Simulation summary

Within ωB97X-D3(BJ), the transition state of the gas-phase ligand exchange MoOCl3 + SiH3N(CH3)2 → MoO(N(CH3)2)Cl2 + SiH3Cl (reaction path with spin multiplicity 2) is found to have a Si-Cl distance (forming bond) of 2.09 Å and a Si-Cl Mayer bond order (forming bond) of 0.96.

Within DFT-PBEsol, In on Al's site in alpha-Al2O3 (R-3c) (neutral) is found to have a distance from In to O (the 3 nearest O) of 2.01 Å, a stretching force constant between In and O (the 3 nearest O) of 13.6 eV/Å², a distance from In to O (the 4th to 6th nearest O) of 2.19 Å and a stretching force constant between In and O (the 4th to 6th nearest O) of 4.9 eV/Å².

Within scalar-relativistic MP2, an isolated system of one neutral silicon atom and one neutral lanthanum atom (ΔE = E_pair − ΣE_atom, lowest electronic state identified) (remark: not checked against measurements) is found to have an interaction energy (0.6 Å apart) of 832.5 eV, an interaction energy (0.7 Å apart) of 501.5 eV, an interaction energy (0.8 Å apart) of 317.4 eV, an interaction energy (0.9 Å apart) of 213.7 eV, an interaction energy (1 Å apart) of 150.3 eV and an interaction energy (1.1 Å apart) of 105.0 eV.

RuSb (Pnma, #62) (crystal structure from r2SCAN, cell edges b, a, c in order of increasing length) was studied in DFT (r2SCAN), where its mean Fermi velocity equals 3.65 ×10⁵ m/s.